Computed values

[HSE06] Al2Ga3N3As2 (space group C2), +3% biaxial strain in the (001) plane: maximum first-shell Ga–neighbour separation r_max = 2.038 Å, (001) out-of-plane strain = -2.483 %
[PBEsol] MnAg3 intermetallic (space group P4/mmm): mean atomic volume = 16.3 Å3/atom
[HSE06] SiSn (space group P-3m1), +2% uniaxial strain along [11-20], other dimensions held (remark: doubtful): calculated minimum direct band gap = 0.682 eV
[r2SCAN] Ge7Si2C (space group R3m), at 3 GPa: cell length a = 3.789 Å, length of lattice vector c = 46.72 Å, density = 4.945 g/cm^3, nearest-neighbor distance averaged over all atoms = 2.274 Å, shortest Ge–X distance (X in the first shell) = 1.993 Å, maximum first-shell Ge–neighbour separation r_max = 2.409 Å